With r2SCAN, we obtain for Ag2MgSiS4 (I-4) a rms displacement along one axis at 0 K (Ag) of 0.056 Å, a rms displacement along one axis at 0 K (Mg) of 0.061 Å, a rms displacement along one axis at 0 K (Si) of 0.049 Å and a rms displacement along one axis at 0 K (S) of 0.054 Å.
With r2SCAN, we obtain for cubic Ca₆O₈Pt (Fm-3m) a rms displacement along one axis at 0 K (Ca) of 0.045 Å, a rms displacement along one axis at 0 K (Pt) of 0.026 Å and a rms displacement along one axis at 0 K (O) of 0.055 Å.
Calculations on Gd3ScO6 (R-3) with r2SCAN yield a rms displacement along one axis at 0 K (Gd) of 0.030 Å, a rms displacement along one axis at 0 K (Sc) of 0.040 Å and a rms displacement along one axis at 0 K (O) of 0.055 Å.
Calculations on rhombohedral AlCr₂O₆V (R3) with r²SCAN+U yield a rms displacement along one axis at 0 K (Al) of 0.042 Å, a rms displacement along one axis at 0 K (Cr) of 0.035 Å, a rms displacement along one axis at 0 K (V) of 0.036 Å and a rms displacement along one axis at 0 K (O) of 0.049 Å.
Calculations on orthorhombic Al₄Mg₂O₁₈Si₅ (Cccm) with r2SCAN yield a rms displacement along one axis at 0 K (Mg) of 0.051 Å, a rms displacement along one axis at 0 K (Al) of 0.044 Å, a rms displacement along one axis at 0 K (Si) of 0.040 Å and a rms displacement along one axis at 0 K (O) of 0.058 Å.
With r2SCAN, we obtain for Cs2AlP3O10 (P21/c) a rms displacement along one axis at 0 K (Cs) of 0.049 Å, a rms displacement along one axis at 0 K (Al) of 0.046 Å, a rms displacement along one axis at 0 K (P) of 0.043 Å and a rms displacement along one axis at 0 K (O) of 0.062 Å.
With r²SCAN+U, we obtain for triclinic C₂FeMgO₆ (P-1) a rms displacement along one axis at 0 K (Mg) of 0.051 Å, a rms displacement along one axis at 0 K (Fe) of 0.042 Å, a rms displacement along one axis at 0 K (C) of 0.049 Å and a rms displacement along one axis at 0 K (O) of 0.056 Å.
With r2SCAN, we obtain for monoclinic Ca₂MgO₆Sb (P2₁/c) a rms displacement along one axis at 0 K (Ca) of 0.051 Å, a rms displacement along one axis at 0 K (Mg) of 0.051 Å, a rms displacement along one axis at 0 K (Sb) of 0.032 Å and a rms displacement along one axis at 0 K (O) of 0.060 Å.
Calculations on rhombohedral IrMnS₃ (R-3) with r2SCAN yield a rms displacement along one axis at 0 K (Mn) of 0.046 Å, a rms displacement along one axis at 0 K (Ir) of 0.029 Å and a rms displacement along one axis at 0 K (S) of 0.047 Å.
With r²SCAN+rVV10, we obtain for orthorhombic BaPdSe₂ (Cmcm) a rms displacement along one axis at 0 K (Ba) of 0.044 Å, a rms displacement along one axis at 0 K (Pd) of 0.041 Å and a rms displacement along one axis at 0 K (Se) of 0.045 Å.
Calculations on tetragonal lithium calcium silicate (I-42m) with r2SCAN yield a rms displacement along one axis at 0 K (Li) of 0.078 Å, a rms displacement along one axis at 0 K (Ca) of 0.049 Å, a rms displacement along one axis at 0 K (Si) of 0.041 Å and a rms displacement along one axis at 0 K (O) of 0.056 Å.
Calculations on tetragonal H₅MnRb₂ (P4/mmm) with r2SCAN yield a rms displacement along one axis at 0 K (Rb) of 0.057 Å, a rms displacement along one axis at 0 K (Mn) of 0.052 Å and a rms displacement along one axis at 0 K (H) of 0.155 Å.
Calculations on tetragonal Er₂Mg₂Ru (I4/mmm) with r2SCAN yield a rms displacement along one axis at 0 K (Er) of 0.035 Å, a rms displacement along one axis at 0 K (Mg) of 0.065 Å and a rms displacement along one axis at 0 K (Ru) of 0.037 Å.
With r2SCAN, we obtain for hexagonal Hf₂N₂Se (P6₃/mmc) a rms displacement along one axis at 0 K (Hf) of 0.027 Å, a rms displacement along one axis at 0 K (N) of 0.050 Å and a rms displacement along one axis at 0 K (Se) of 0.037 Å.
With r²SCAN+U, we obtain for cubic CsF₆Ni₂ (Fd-3m) a rms displacement along one axis at 0 K (Cs) of 0.052 Å, a rms displacement along one axis at 0 K (Ni) of 0.038 Å and a rms displacement along one axis at 0 K (F) of 0.067 Å.
Calculations on cubic CN₇Ti₈ (Fm-3m) with r2SCAN yield a rms displacement along one axis at 0 K (Ti) of 0.038 Å, a rms displacement along one axis at 0 K (C) of 0.048 Å and a rms displacement along one axis at 0 K (N) of 0.049 Å.